Crystal & Case & Theory & Remark & Result \\
\hline
In-Ga-Zn oxide (amorphous, 2:1:1 metal atomic ratio) & In atom (bonded to 5 O; 3.17 Å from the defect) at interstitial H (charge +1; as a hydroxyl; nearest metals Ga at 2.3 Å, Zn at 2.5 Å, In at 2.7 Å, Ga at 2.7 Å and Zn at 2.8 Å) & HSE06 on r2SCAN geometries & such values missed their lab check, which had only other elements; a learned potential made the glass & quadrupole coupling C_Q of ¹¹⁵In 163 MHz \\
amorphous In-Ga oxide (In:Ga = 1:1) & In atom (bonded to 6 O at 2.11 to 2.28 Å), defect-free, quenched sample 1 & r2SCAN & such values missed their lab check, which had only other elements; a learned potential made the glass & quadrupole coupling C_Q of ¹¹⁵In 156 MHz; field-gradient asymmetry η 0.81 \\
InGaZnO$_{4}$ (amorphous, low density, 5.53 g/cm³) & In atom (bonded to 6 O; to 5 O without the defect; 3.19 Å from the defect) at an O vacancy holding one H (charge +1; as H on metal; the missing O was bonded to 2 In and 1 Zn; nearest metals In at 1.9 Å, In at 2.0 Å, In at 3.2 Å, Zn at 3.4 Å and In at 3.4 Å) & r2SCAN & such values missed their lab check, which had only other elements; a learned potential made the glass; includes a lasting rearrangement of the glass & quadrupole coupling C_Q of ¹¹⁵In -394 MHz; field-gradient asymmetry η 0.51 \\
In-Ga-Zn oxide (amorphous, 2:2:1 metal atomic ratio) & In atom (bonded to 6 O at 2.09 to 2.38 Å), defect-free, quenched sample 4 & HSE06 on r2SCAN geometries & such values missed their lab check, which had only other elements; a learned potential made the glass & quadrupole coupling C_Q of ¹¹⁵In -201 MHz \\
In-Ga-Zn oxide (amorphous, 1:1:2 metal atomic ratio) & In atom (bonded to 5 O; 2.87 Å from the defect) at an O vacancy holding two H (charge +2; as one H on metal and a hydroxyl; the missing O was bonded to 3 In and 1 Zn; nearest metals Zn at 1.9 Å, In at 2.0 Å, In at 2.3 Å, In at 2.9 Å and Zn at 3.7 Å) & LAK on r2SCAN geometries & such values missed their lab check, which had only other elements; a learned potential made the glass & quadrupole coupling C_Q of ¹¹⁵In 278 MHz \\
amorphous oxide of In and Ga in the atomic ratio 1:2 & In atom (bonded to 5 O at 2.05 to 2.20 Å), defect-free, quenched sample 2 & r2SCAN with semicore states & such values missed their lab check, which had only other elements; a learned potential made the glass & quadrupole coupling C_Q of ¹¹⁵In -264 MHz \\
In-Ga-Zn oxide (amorphous, 4:1:1 metal atomic ratio) & In atom (bonded to 5 O; 2.12 Å from the defect) at an O vacancy holding one H (charge +1; as H on metal; the missing O was bonded to 4 In; nearest metals In at 2.0 Å, In at 2.1 Å, In at 2.2 Å, In at 2.8 Å and In at 3.7 Å) & HSE06 on r2SCAN geometries & such values missed their lab check, which had only other elements; a learned potential made the glass & quadrupole coupling C_Q of ¹¹⁵In -250 MHz \\
In-Ga-Zn oxide (amorphous, 3:1:2 metal atomic ratio) & In atom (bonded to 5 O; 2.97 Å from the defect) at interstitial H (charge -1; as H on metal; nearest metals Zn at 1.7 Å, Zn at 1.7 Å, In at 3.0 Å, In at 3.2 Å and Ga at 3.3 Å) & r2SCAN & such values missed their lab check, which had only other elements; a learned potential made the glass; the structure isn't a minimum in HSE06; usually not the lowest form at this charge; includes a lasting rearrangement of the glass & quadrupole coupling C_Q of ¹¹⁵In 114 MHz; field-gradient asymmetry η 0.79 \\